First-principles data

| Compound | System | Method | Remark | E_seg^surf for solute left on Si3N4 after separation (reference: substitutional site in bulk CoSi2, negative if bound) [eV] |
|---|---|---|---|---|
| Sn on an interfacial Si site (coincidence interface, Si-terminated CoSi2(111) / β-Si3N4(0001)) | Γ = 1/0.49 atoms/nm², 4:1 interface supercell, twisted by 0°, Si3N4 lattice strained -1.2% and -1.2% | r2SCAN | not checked against measurements; an idealized interface, with no sites tried inside the Si3N4; depends on the coverage, as the cell is narrow; the fracture surfaces are metastable; includes a transfer of charge that parted faces wouldn't have | -0.98 |